Calculated properties

HSE gives a two-dimensional crystal of W₂Te₃S (under an in-plane biaxial strain of +1.5%) a calculated band-gap energy of 1.62 eV.